With r2SCAN, we obtain for Cd<sub>3</sub>Gd [P6<sub>3</sub>/mmc] an interband contribution to ε<sub>2</sub> at 0.5 eV of 95, an interband contribution to ε<sub>2</sub> at 0.75 eV of 69, an interband contribution to ε<sub>2</sub> at 1 eV of 41, an interband contribution to ε<sub>2</sub> at 1.25 eV of 30, an interband contribution to ε<sub>2</sub> at 1.5 eV of 21 and an interband contribution to ε<sub>2</sub> at 2 eV of 15.
With r2SCAN, we obtain for ThGe<sub>2</sub> [Cmmm] an interband contribution to ε<sub>2</sub> at 0.5 eV of 82, an interband contribution to ε<sub>2</sub> at 0.75 eV of 62, an interband contribution to ε<sub>2</sub> at 1 eV of 35, an interband contribution to ε<sub>2</sub> at 1.25 eV of 26, an interband contribution to ε<sub>2</sub> at 1.5 eV of 21 and an interband contribution to ε<sub>2</sub> at 2 eV of 17.
With r2SCAN, we obtain for Sn<sub>4</sub>AuPd [P2<sub>1</sub>/c] an interband contribution to ε<sub>2</sub> at 0.5 eV of 106, an interband contribution to ε<sub>2</sub> at 0.75 eV of 63, an interband contribution to ε<sub>2</sub> at 1 eV of 48, an interband contribution to ε<sub>2</sub> at 1.25 eV of 40, an interband contribution to ε<sub>2</sub> at 1.5 eV of 37 and an interband contribution to ε<sub>2</sub> at 2 eV of 31.
With r2SCAN, we obtain for Ti5Sn3As [P63/mcm] an interband contribution to ε<sub>2</sub> at 3 eV of 16 and an interband contribution to ε<sub>2</sub> at 5 eV of 12.